Computed values

amorphous phase of SiO₂, one N2 molecule, bottleneck of one cell, ring = 8 Si + 8 O, d(bottleneck center–nearest atom) = 2.04 Å in the unperturbed host, guest–host d_min = 2.59 Å for N···O / PBE0-D3(BJ) on r2SCAN+rVV10 geometries (remark: not checked against measurements; a learned potential made the glass) / barrier to permeation (highest point of the easiest path through the glass, relative to the free gas): 0.97 eV / barrier to diffusion (highest point of the easiest path through the glass, relative to the lowest site): 1.28 eV
amorphous phase of Zr₂Al₂O₇, one He atom, bottleneck geometry for a single cell: centre to nearest atom of the empty glass 1.63 Å, ring composition 1 Al, 3 Zr and 4 O, shortest guest–glass separation He···O 1.90 Å / rev-vdW-DF2 on r2SCAN+rVV10 geometries (remark: not checked against measurements; a learned potential made the glass) / barrier to permeation (highest point of the easiest path through the glass, relative to the free gas): 2.00 eV / barrier to diffusion (highest point of the easiest path through the glass, relative to the lowest site): 1.42 eV
organosilica glass (SiCOH) with Si:CH3 = 3:2 (model composition Si₂₇C₁₈O₄₅H₅₄), one Ne atom / rev-vdW-DF2 on r2SCAN+rVV10 geometries (remark: not checked against measurements; the glass is a bond-switching model; in some cells a lower path may be missing, or the top is approximate, as no saddle converged) / barrier to permeation (highest point of the easiest path through the glass, relative to the free gas, median over 5 cells): 0.11 eV / barrier to diffusion (highest point of the easiest path through the glass, relative to the lowest site, median over 5 cells): 0.22 eV
hydrogenated amorphous SiC with 42 atomic percent hydrogen (simulated as Si₄₀C₄₄H₆₀), one HCl molecule, one cell, at the bottleneck, ring composition Si10C10, d(center–nearest atom, pristine glass) = 1.63 Å, contact d_min = 1.46 Å (H···H) / rev-vdW-DF2 on r2SCAN+rVV10 geometries (remark: not checked against measurements; the glass is a bond-switching model; for the intact gas, which may also react with the glass) / barrier to permeation (highest point of the easiest path through the glass, relative to the free gas): 2.14 eV / barrier to diffusion (highest point of the easiest path through the glass, relative to the lowest site): 2.67 eV